| formula | space group | case | functional | remark | theoretical strength σth under biaxial loading (first maximum of true stress vs. strain) [GPa] | engineering strain at the ideal biaxial strength [%] |
|---|---|---|---|---|---|---|
| cubic Ru | #225 | (110) biaxial tension, equal in-plane strains, zero out-of-plane normal stress | DFT-PBEsol | not checked against measurements; in r2SCAN an instability sets in before the peak | 47.5 | 14 |